| formula | space group | theory | remark | enthalpy of formation [eV/atom] |
|---|---|---|---|---|
| CuRh | No. 194 | GGA-PBE | - | 0.08 |
| Mn₂CdSiO₆ | No. 164 | GGA-PBEsol | not the ground state | -1.51 |